Simulation summary

[DFT-PBEsol] CsRb2Au3 (P4/mmm, #123): volume = 33.8 Å³ per atom